formula & system & method & remark & result \\
\hline
C2H4 adsorbed on Al/Rh-terminated RhAl(110) precovered with 4.0 Al(CH3) per nm² & 1.01 nm² cell & rev-vdW-DF2 & the layer rearranges into a lower form than its reference & shortest bond from adsorbate C to surface Rh 2.22 Å; C-H bond length within the adsorbate 1.09 Å; C-C bond length within the adsorbate 1.41 Å \\
C2 on CHC/Rh(211) at a precoverage of 3.7 CHC/nm² & A = 1.07 nm² & rev-vdW-DF2 & - & shortest bond from adsorbate C to surface Rh 1.93 Å; C-C bond length within the adsorbate 1.36 Å \\